Simulation summary

With r2SCAN+rVV10, we obtain for a Mg atom (in C7H9MgO3; bonded to C, and to 3 O of the surface) of the adsorbed product of the step O-Mg(EtCp)* + O3 → O-Mg(EtCpO3)* (earlier: Mg(EtCp)2 binds at O-H and loses EtCp as EtCpH) on α-cristobalite SiO$_{2}$(101) with 4.9 Q³ silanols/nm² (coverage 0.61 per nm²) (remark: the product may have lower forms) a length of the Mg–C bond of 2.20 Å, a minimum Mg–O bond distance to the substrate of 1.92 Å, a max. Mg-O bond length (adsorbate-substrate) of 2.19 Å and a vertical distance above the highest heavy atom of the adsorbate-free surface of 0.4 Å.